- orthorhombic germanium monosulfide: r²SCAN+rVV10 calculated Kane parameter E_p for the transition across the lowest direct bandgap 0.13 eV
- Ga2KAsSe2 (space group P-4m2, tetragonal): r²SCAN+rVV10 calculated Kane parameter E_p for the transition across the lowest direct bandgap 2.44 eV
- Na2Te3 (sodium telluride) (space group Immm, orthorhombic): r²SCAN+rVV10 calculated Kane parameter E_p for the transition across the lowest direct bandgap 0.01 eV
- ZrIn2Br3Cl3 (space group R3, rhombohedral): r²SCAN+rVV10 calculated Kane parameter E_p for the transition across the lowest direct bandgap 0.23 eV
- MgIn2SnP4 (magnesium indium tin phosphide) (space group I-4, tetragonal), gap: G0W0, wavelength: 589, thickness: 500: r²SCAN+rVV10 calculated Kane parameter E_p for the transition across the lowest direct bandgap 6.07 eV
- Na2CoH5 (space group P4/mmm): r2SCAN meta-GGA calculated Kane parameter E_p for the transition across the lowest direct bandgap 0.00 eV, calculated optical absorption edge minus bandgap 0.68 eV
- LuYTe3 (lutetium yttrium telluride) (space group R-3, rhombohedral): r²SCAN+rVV10 calculated Kane parameter E_p for the transition across the lowest direct bandgap 1.70 eV, calculated optical absorption edge minus bandgap 0.26 eV
- K3Au3Sb2 (potassium gold antimonide) (space group R-3m, rhombohedral): r2SCAN meta-GGA calculated Kane parameter E_p for the transition across the lowest direct bandgap 4.42 eV
- NaGe2N3 (space group Cmc21, orthorhombic): r²SCAN+rVV10 calculated Kane parameter E_p for the transition across the lowest direct bandgap 3.09 eV
- BCN (space group Imm2, orthorhombic): r²SCAN+rVV10 calculated Kane parameter E_p for the transition across the lowest direct bandgap 1.44 eV
- VBO4 (space group I41/amd): r2SCAN meta-GGA calculated Kane parameter E_p for the transition across the lowest direct bandgap 0.01 eV
- TiTa2O7 (titanium tantalum oxide) (space group Cm, monoclinic): r2SCAN meta-GGA calculated Kane parameter E_p for the transition across the lowest direct bandgap 0.27 eV
- I3Cl (space group Pmmn, orthorhombic): r²SCAN+rVV10 calculated Kane parameter E_p for the transition across the lowest direct bandgap 0.12 eV
- TaO(PO4) (space group Pnma): r2SCAN meta-GGA calculated Kane parameter E_p for the transition across the lowest direct bandgap 0.00 eV
- RbBr2Cl (space group Pmc21, orthorhombic): r²SCAN+rVV10 calculated Kane parameter E_p for the transition across the lowest direct bandgap 0.00 eV
- BiTeI (space group P3m1): r²SCAN+rVV10 calculated Kane parameter E_p for the transition across the lowest direct bandgap 0.82 eV, calculated optical absorption edge minus bandgap 0.09 eV